Simulation summary

Compound; System; Theory; Remark; Result
bare Ru(0001) surface; ordered monolayer of the carboxylic acid C13H23F3O2 (R-COOH → RCOO* + ½ H2, R = 12,12,12-trifluorododecyl), 3.97 molecules/nm², 1 per cell; r2SCAN+rVV10 on rev-vdW-DF2 geometries; not checked against measurements; "reaction energy per molecule (from the uncoated surface and the gas, negative if favourable) -2.47 eV; work function of the uncoated surface 5.17 eV"
bare (0001) surface of α-Al2O3; ordered monolayer of the thiol C12H10S (R-SH → RS* + H*, R = biphenyl-4-yl, H* on a surface anion), 3.41 molecules/nm², 2 per cell; optB88-vdW on rev-vdW-DF2 geometries; not checked against measurements; reaction energy per molecule (from the uncoated surface and the gas, negative if favourable) -2.30 eV
bare Mo(110) surface; ordered monolayer of the alkyne C10H18 (R-C≡CH → RCC* + ½ H2, R = octyl), 4.77 molecules/nm², 1 per cell; r2SCAN+rVV10 on rev-vdW-DF2 geometries; not checked against measurements; "reaction energy per molecule (from the uncoated surface and the gas, negative if favourable) -4.24 eV; work function of the uncoated surface 4.76 eV"
hydroxylated (0001) surface of α-quartz SiO2 (geminal silanols, 9.7 OH/nm²); ordered monolayer of the aminosilane C8H21NSi (O-H* + R-SiMe2(NMe2) → O-SiMe2R* + HNMe2, R = butyl), 3.25 molecules/nm², 2 per cell; r2SCAN+rVV10 on rev-vdW-DF2 geometries; not checked against measurements; reaction energy per molecule (from the uncoated surface and the gas, negative if favourable) -0.58 eV
bare Rh(111) surface; ordered monolayer of the thiol C8H18S (R-SH → RS* + ½ H2, R = octyl), 4.02 molecules/nm², 1 per cell; BEEF-vdW on rev-vdW-DF2 geometries; not checked against measurements; "reaction energy per molecule (from the uncoated surface and the gas, negative if favourable) -2.02 eV; work function of the uncoated surface 5.35 eV"
bare Ag(111) surface; ordered monolayer of the thiol C12H10S (R-SH → RS* + ½ H2, R = biphenyl-4-yl), 3.97 molecules/nm², 2 per cell; rev-vdW-DF2; "not checked against measurements; without the metal adatoms that real thiolates bind"; "reaction energy per molecule (from the uncoated surface and the gas, negative if favourable) -1.36 eV; reaction energy per area (from the uncoated surface and the gas, negative if favourable) -5.4 eV/nm²"
bare W(110) surface; ordered monolayer of the alcohol C12H26O (R-OH → RO* + ½ H2, R = dodecyl), 4.72 molecules/nm², 1 per cell; BEEF-vdW on rev-vdW-DF2 geometries; not checked against measurements; "reaction energy per molecule (from the uncoated surface and the gas, negative if favourable) -1.97 eV; work function of the uncoated surface 5.07 eV"
bare Cu(111) surface; ordered monolayer of the phosphonic acid C4H11O3P (R-PO(OH)2 → RPO3H* + ½ H2, R = butyl), 4.55 molecules/nm², 1 per cell; r2SCAN+rVV10 on rev-vdW-DF2 geometries; not checked against measurements; "reaction energy per molecule (from the uncoated surface and the gas, negative if favourable) -1.90 eV; work function of the uncoated surface 4.94 eV"
bare Co(0001); ordered monolayer of the phosphonic acid C12H27O3P (R-PO(OH)2 → RPO3* + H2, R = dodecyl), 4.76 molecules per nm², 1 per cell; r2SCAN+rVV10 on rev-vdW-DF2 geometries; not checked against measurements; "reaction energy per molecule (from the uncoated surface and the gas, negative if favourable) -2.88 eV; work function of the uncoated surface 5.09 eV"
pristine TiN(100); ordered monolayer of the carboxylic acid C3H6O2 (R-COOH → RCOO* + ½ H2, R = ethyl), 4.48 molecules/nm², 2 per cell; rev-vdW-DF2; not checked against measurements; "reaction energy per molecule (from the uncoated surface and the gas, negative if favourable) -2.39 eV; reaction energy per area (from the uncoated surface and the gas, negative if favourable) -10.7 eV/nm²; work function of the uncoated surface 3.18 eV"
clean anatase TiO2(101) surface; ordered monolayer of the alcohol C4H10O (R-OH → RO* + H*, R = butyl, H* on a surface anion), 5.17 molecules/nm², 2 per cell; rev-vdW-DF2; "not checked against measurements; protons moved, so the layer isn't quite the equation's product"; "reaction energy per molecule (from the uncoated surface and the gas, negative if favourable) -1.15 eV; reaction energy per area (from the uncoated surface and the gas, negative if favourable) -6.0 eV/nm²"
dimerized Si(100)-(2×1) with each dimer atom's dangling bond saturated by one H; ordered monolayer of the alkene C12H7F17 (Si-H* + R-CH=CH2 → Si-CH2CH2R*, R = 1H,1H,2H,2H-perfluorodecyl), 3.38 molecules/nm², 2 per cell; optB88-vdW on rev-vdW-DF2 geometries; not checked against measurements; reaction energy per molecule (from the uncoated surface and the gas, negative if favourable) -2.64 eV
bare Cu2O(111); ordered monolayer of the thiol C4H10S (R-SH → RS* + H*, R = butyl, H* on a surface anion), 4.84 molecules per nm², 3 per cell; optB88-vdW on rev-vdW-DF2 geometries; "not checked against measurements; a non-stoichiometric surface may be more stable; the molecules pull a cation off the surface, and may etch it"; reaction energy per molecule (from the uncoated surface and the gas, negative if favourable) -2.09 eV
bare monoclinic HfO2(001); ordered monolayer of the thiol C2H6S (R-SH → RS* + H*, R = ethyl, H* on a surface anion), 2.53 molecules per nm², 2 per cell; BEEF-vdW on rev-vdW-DF2 geometries; not checked against measurements; reaction energy per molecule (from the uncoated surface and the gas, negative if favourable) -1.26 eV
bare Au(111) surface; ordered monolayer of the phosphonic acid C4H11O3P (R-PO(OH)2 → RPO3H* + ½ H2, R = butyl), 3.43 molecules/nm², 1 per cell; r2SCAN+rVV10 on rev-vdW-DF2 geometries; "not checked against measurements; without the herringbone reconstruction"; "reaction energy per molecule (from the uncoated surface and the gas, negative if favourable) -0.81 eV; work function of the uncoated surface 5.26 eV"
bare monoclinic WO3(001); ordered monolayer of the phosphonic acid C12H11O3P (R-PO(OH)2 → RPO3H* + H*, R = biphenyl-4-yl, H* on a surface anion), 3.69 molecules per nm², 2 per cell; r2SCAN+rVV10 on rev-vdW-DF2 geometries; "not checked against measurements; protons moved, so the layer isn't quite the equation's product"; reaction energy per molecule (from the uncoated surface and the gas, negative if favourable) -2.78 eV